compound & case & functional & remark & SAM thickness (uncoated surface's top atom to molecules' top atom, H atoms excluded) [angstrom] \\
\hline
clean tungsten (110) surface & ordered monolayer of the carboxylic acid C7H6O2 (R-COOH → RCOO* + ½ H2, R = phenyl), coverage 4.04 molecules nm⁻², 2 per surface cell & rev-vdW-DF2 & this kind of calculation missed its lab check & 7.0 \\
clean molybdenum (110) surface & ordered monolayer of the phosphonic acid C6H7O3P (R-PO(OH)2 → RPO3* + H2, R = phenyl), coverage 4.77 molecules nm⁻², 2 per surface cell & rev-vdW-DF2 & this kind of calculation missed its lab check & 7.0 \\
SiO2(101) (α-cristobalite, 4.9 single Si-OH/nm²) & ordered monolayer of the silanetriol C7H10O3Si (O-H* + R-Si(OH)3 → O-Si(OH)2R* + H2O, R = benzyl), coverage 2.45 molecules nm⁻², 1 per surface cell & rev-vdW-DF2 & this kind of calculation missed its lab check; the silanes aren't cross-linked & 4.8 \\
clean ruthenium (0001) surface & ordered monolayer of the sulfonic acid C12H26O3S (R-SO3H → RSO3* + ½ H2, R = dodecyl), coverage 3.17 molecules nm⁻², 1 per surface cell & rev-vdW-DF2 & this kind of calculation missed its lab check & 11.8 \\